When Al(N(CH3)2)(dmap) adsorbed on Al/Cu-terminated θ-CuAl2(101) (dmap: 1-dimethylamino-2-propoxide) is calculated with rev-vdW-DF2 (remark: this method missed its lab check), the formation energy (against Al(s), CH4(g), H2O(g), NH3(g) and H2(g)) is 2.80 eV.

When H_i near the o-HfO2(100)/a-SiO2 interface (1.9 Å into the amorphous SiO2 from interface 1, bonded to 1 O at charge +1, bonded to 1 Si at charge -1, Fermi level at the VBM of orthorhombic HfO2, against H2 molecules) is calculated with HSE06 (remark: one site in one model; not checked against measurements), the formation energy (charge +1) is -3.97 eV.

When SiH3SiH2 adsorbed on Mo(321) precovered with 7.2 Cl per nm² (1.11 nm² cell) is calculated with optB88-vdW//rev-vdW-DF2 (remark: the same calculation in rev-vdW-DF2 missed its lab check on clean surfaces; the layer rearranges into a higher form than its reference, and a lower one may exist; an adsorbate has partly split; an adsorbed state may be short-lived), the formation energy (against SiH4(g) and H2(g)) is -1.29 eV and the change in adsorption energy from the clean surface (positive if weaker) is 1.75 eV.

We ran HSE06 on near-interface O vacancy in Al2O3/Ge(001) (0.6 Å into the amorphous Al2O3 from interface 2, the lower (001) face of Ge against Al2O3, at a site bonded to 1 Al + 2 Ge, Fermi level at the VBM of Ge, against O2 molecules) (remark: one site in one model; includes a wider rearrangement of the stack; not converged with the cell's size; not checked against measurements) and found that its formation energy (charge -2) is 5.28 eV.

When near-interfacial interstitial C in a stack of nitrided SiO2 on the polar faces of 4H-SiC (5.5 Å into the amorphous SiO2 from interface 1, the Si face, (0001), of 4H-SiC against nitrided SiO2, bonded to 1 O + 1 Si at charge +2, bonded to 1 O + 2 Si at charge -1, Fermi level at the VBM of 4H-SiC, against graphite) is calculated with HSE06 (remark: one site in one model; includes a wider rearrangement of the stack; not checked against measurements), the formation energy (charge +2) is 2.94 eV and the formation energy (charge 0) is 3.94 eV.

When Al(hfac)I adsorbed on Al/Cu-terminated η2-CuAl(001) (axes b < c < a) (hfac: hexafluoroacetylacetonate) is calculated with optB88-vdW//rev-vdW-DF2 (remark: the same calculation in rev-vdW-DF2 missed its lab check), the formation energy (against Al(s), HI(g), H2O(g), CH4(g), HF(g) and H2(g)) is 3.49 eV.

We ran rev-vdW-DF2 on atomic Si adsorbed on Co/Si-terminated CoSi2(110) (remark: this method missed its lab check) and found that its formation energy (against SiH4(g) and H2(g)) is -0.22 eV.

When C_ad on Ir(100) is calculated with rev-vdW-DF2 (remark: this method missed its lab check), the formation energy (against CH4(g) and H2(g)) is 0.90 eV.

We ran r2SCAN+rVV10//rev-vdW-DF2 on SiHI2 adsorbed on the (010) surface of ScSi with mixed Sc/Si termination (lattice parameters c < a < b) (remark: the same calculation in rev-vdW-DF2 missed its lab check; some starts fell apart, so it may be short-lived) and found that its formation energy (against HI(g), SiH4(g) and H2(g)) is -3.96 eV.

We ran rev-vdW-DF2 on NH2NH on EtCp-precovered Rh(111) (1.9 EtCp/nm²) (in-plane cell area 1.57 nm²) (remark: this method missed its lab check on clean surfaces) and found that its formation energy (against NH3(g) and H2(g)) is 0.97 eV.

We ran r2SCAN on interstitial Cl in amorphous In-Ga-Zn-O with an In:Ga:Zn atomic ratio of 2:1:2 (at a site where it relaxes in charge state -1 to a chloride ion with one Cl–Zn bond of 2.36 Å and two Cl–In bonds of 2.58 and 2.83 Å, Fermi level at the CBM, relative to ½Cl2) (remark: a learned potential made the glass; not checked against measurements; one site in one model; includes a lasting rearrangement of the glass) and found that its formation energy (charge -1) is -1.35 eV.

When CH3CH(CH2)CH3 adsorbed on the Al-terminated Al3Ta(110) surface precovered with 17.2 Al atoms/nm² (in-plane cell area 1.4 nm²) is calculated with RPBE//rev-vdW-DF2 (remark: the same calculation in rev-vdW-DF2 missed its lab check on clean surfaces; the surface itself rearranges), the formation energy (against CH4(g) and H2(g)) is 3.36 eV and the change in adsorption energy from the clean surface (positive if weaker) is 0.24 eV.

We ran optB88-vdW//rev-vdW-DF2 on SiHCl2 adsorbed on the Si-terminated NiSi2(111) surface pre-covered by 15.6 Ni nm⁻² (in-plane cell area 1.15 nm²) (remark: the same calculation in rev-vdW-DF2 missed its lab check on clean surfaces) and found that its formation energy (against HCl(g), SiH4(g) and H2(g)) is -3.13 eV and its change in adsorption energy from the clean surface (positive if weaker) is -0.59 eV.

We ran r2SCAN on O_i near the SiO2/Si0.5Ge0.5(001) interface, Si0.5Ge0.5 strained to Si (0.8 Å into the Si0.5Ge0.5 from interface 2, bonded to 2 Si at charge 0, bonded to 2 Si at charge -2, Fermi level at the VBM of Si0.5Ge0.5, against O2 molecules) (remark: one site in one model; the defect moves or rebonds away from this site; its depth differs with its charge; not checked against measurements) and found that its formation energy (charge -1) is -1.64 eV and its formation energy (charge -2) is -1.14 eV.

When Ti(N(CH3)2)3Cp adsorbed on Si-terminated C54-TiSi2(111) precovered with 4.4 I per nm² (in-plane cell area 1.82 nm²) is calculated with r2SCAN+rVV10//rev-vdW-DF2 (remark: the same calculation in rev-vdW-DF2 missed its lab check on clean surfaces), the formation energy (against Ti(N(CH3)2)3Cp(g)) is -0.60 eV.

We ran rev-vdW-DF2 on SiHCl2 on the CH3O-modified NbSi2(10-12) slab (silicon termination, initial CH3O surface density 7.8 per nm²) (in-plane cell area 1.53 nm²) (remark: this method missed its lab check on clean surfaces; the surface itself rearranges) and found that its formation energy (against HCl(g), SiH4(g) and H2(g)) is -1.02 eV and its change in adsorption energy from the clean surface (positive if weaker) is 1.47 eV.